DFT results

crystal	case	method	remark	result
bare CoSi2(111), ending in a Si-Co-Si trilayer	C atom (bonded to 2 H, N and C; one of 4 alike) of intact adsorbed SiH2(NEt2)2, coverage 0.91 per nm²	PBEsol ΔSCF on r2SCAN+rVV10 geometries	its lab check passed, but had no case like this; partly dissociated, with a bond stretched by over 18%; at best metastable, as a reacted form is lower	C 1s core-level binding energy relative to EF (calibrated against one experimental peak) 285.39 eV
bare monoclinic-phase HfO2 (-111) substrate	C atom (in C2H6N; bonded to 3 H and N; one of 2 alike) of the adsorbed product of the step Hf(NMe2)4 → Hf(NMe2)3* + NMe2*, θ = 0.76 nm⁻²	r2SCAN ΔSCF on r2SCAN+rVV10 geometries	its lab check passed, but had no case like this; the product may have lower forms	EB(C 1s) (adsorbate-free surface E_vac = 0, calibrated to one experimental line) 289.88 eV
pristine TiN(100)	C atom (in C3H9Si; bonded to 3 H and Si; one of 3 alike) of the adsorbed product of the step SiMe3Cl → SiMe3* + Cl*, θ = 0.86 nm⁻²	r2SCAN ΔSCF on r2SCAN+rVV10 geometries	its lab check passed, but had no case like this; the product may have lower forms	C 1s core-level binding energy relative to EF (calibrated against one experimental peak) 285.22 eV
NH2/H-terminated GaN(10-10) (one NH2 on each top-layer Ga, one H on each top-layer N)	C atom (in C6H6N; bonded to H and 2 C; one of 5 alike) of the adsorbed product of the step NH2* + aniline → NHPh* + NH3, θ = 1.01 nm⁻²	r2SCAN ΔSCF on r2SCAN+rVV10 geometries	its lab check passed, but had no case like this; the product may have lower forms	EB(C 1s) (adsorbate-free surface E_vac = 0, calibrated to one experimental line) 288.19 eV
β-Si3N4(0001) surface with 6.0 NH2 and 6.0 NH groups per nm²	C atom (bonded to 3 H and N; one of 6 alike) of intact adsorbed Al(NMe2)3, θ = 0.67 nm⁻²	r2SCAN ΔSCF on r2SCAN+rVV10 geometries	its lab check passed, but had no case like this	EB(C 1s) (adsorbate-free surface E_vac = 0, calibrated to one experimental line) 288.99 eV
Ir(111)-(2×2)-O (θ = 1/4, fcc sites)	C atom (bonded to 3 H and N; one of 8 alike) of intact adsorbed Ti(NMe2)4, θ = 0.98 nm⁻²	PBEsol ΔSCF on r2SCAN+rVV10 geometries	its lab check passed, but had no case like this; partly dissociated, with a bond stretched by over 18%	C 1s core-level binding energy relative to EF (calibrated against one experimental peak) 284.54 eV
OH-terminated amorphous SiO2 (4.1 OH nm⁻²)	C atom (bonded to H and 2 C; one of 4 alike) of intact adsorbed MgCp2, θ = 0.69 nm⁻²	HSE06 ΔSCF on r2SCAN+rVV10 geometries	its lab check passed, but had no case like this; one small patch, and a learned potential made the glass; the surface is metastable, as it has a lower form; partly dissociated, with a bond stretched by over 18%	EB(C 1s) (adsorbate-free surface E_vac = 0, calibrated to one experimental line) 288.74 eV
gaseous chloromethane (CH3Cl)	C atom (bonded to 3 H and Cl), isolated molecule	RPBE ΔSCF on r2SCAN+rVV10 geometries	-	binding energy Eb of the carbon 1s level with respect to the vacuum level on a scale anchored to one measured peak 292.45 eV; C 1s BE shift from C with 4 bonded H neighbors in CH4 vapor 1.61 eV